Computed values

orthorhombic PO₂F (space group #19) by r2SCAN (remark: signs depend on the cell's orientation) → d14 (SHG) -0.07 pm/V
hexagonal TbInO₃ (space group #185) by r2SCAN (remark: signs depend on the cell's orientation) → d31 (SHG) -0.80 pm/V, d33 (SHG) 0.55 pm/V
orthorhombic magnesium molybdenum nitride Mg₃MoN₄ (space group #31) by r2SCAN (remark: signs depend on the cell's orientation) → d31 (SHG) 4.84 pm/V, d32 (SHG) 4.49 pm/V, d33 (SHG) -2.76 pm/V
cubic ordered In₀.₂₅Al₀.₇₅As (space group #215) by r2SCAN (remark: signs depend on the cell's orientation) → d14 (SHG) 40.0 pm/V
monoclinic bismuth titanium vanadium oxide Bi₆TiV₂O₁₆ (space group #5) by r2SCAN (remark: signs depend on the cell's orientation) → d22 (SHG) -4.00 pm/V, d16 (SHG) -1.88 pm/V, d23 (SHG) -0.68 pm/V, d14 (SHG) 0.16 pm/V
orthorhombic yttrium gallium oxide Y₃GaO₆ (space group #36) by r2SCAN (remark: signs depend on the cell's orientation) → d33 (SHG) -1.66 pm/V, d31 (SHG) 1.03 pm/V, d32 (SHG) 0.84 pm/V
rhombohedral magnesium indium sulfide Mg₃In₂S₆ (space group #146) by r2SCAN (remark: signs depend on the cell's orientation) → d11 (SHG) 6.60 pm/V, d33 (SHG) 5.53 pm/V, d31 (SHG) -2.73 pm/V, d22 (SHG) 0.14 pm/V
SnO (space group Pca21) by r2SCAN (remark: signs depend on the cell's orientation) → d33 (SHG) 10.4 pm/V, d31 (SHG) -1.64 pm/V, d32 (SHG) 0.18 pm/V
tetragonal magnesium hafnium tungsten oxide MgHfWO₆ (space group #102) by r2SCAN (remark: signs depend on the cell's orientation) → d33 (SHG) 2.68 pm/V, d31 (SHG) 0.34 pm/V
orthorhombic Sr₂GeO₄ (space group #33) by r2SCAN (remark: signs depend on the cell's orientation) → d31 (SHG) 0.12 pm/V, d32 (SHG) -0.04 pm/V, d33 (SHG) -0.04 pm/V
rhombohedral CsGeCl₃ (space group #160) by r2SCAN (remark: signs depend on the cell's orientation) → d33 (SHG) 12.6 pm/V, d31 (SHG) 3.98 pm/V, d22 (SHG) 1.16 pm/V
orthorhombic ordered CdSe₀.₂₅S₀.₇₅ (space group #31) by r2SCAN (remark: signs depend on the cell's orientation) → d33 (SHG) -16.0 pm/V, d32 (SHG) 7.93 pm/V, d31 (SHG) 7.89 pm/V